RPBE at r²SCAN's lattice gives Si on Al's site next to Y on Al's site in wurtzite AlN [P63mc] (charge -1, C1 symmetry, atom: the defect's Si, with 4 N and 1 Al as neighbours) an Einstein frequency along the stiffest axis (all other atoms fixed) of 508 cm⁻¹. r2SCAN gives gallium replacing silicon adjacent to chlorine replacing carbon in 4H-SiC (4H polytype, charge -2, C1 symmetry, atom: the defect's Cl, with 3 Si and 1 Ga as neighbours) an Einstein frequency along the stiffest axis (all other atoms fixed) of 328 cm⁻¹, a middle principal Einstein frequency of the atom with the rest of the lattice held fixed of 292 cm⁻¹ and an Einstein wavenumber along the softest principal axis (all other atoms fixed) of 236 cm⁻¹. r2SCAN predicts that interstitial hydrogen adjacent to oxygen replacing nitrogen in hexagonal BN (at the measured lattice, charge +1, Cs symmetry, atom: the defect's O, with 3 B as neighbours) has an Einstein frequency along the stiffest axis (all other atoms fixed) of 816 cm⁻¹, a middle principal Einstein frequency of the atom with the rest of the lattice held fixed of 751 cm⁻¹ and an Einstein wavenumber along the softest principal axis (all other atoms fixed) of 375 cm⁻¹. HSE06 at r²SCAN's lattice predicts that oxygen on a lattice site adjacent to nitrogen on a lattice site in diamond (C) (charge -1, Cs symmetry, atom: the defect's N, with 3 C as neighbours) has an Einstein frequency along the stiffest axis (all other atoms fixed) of 1045 cm⁻¹.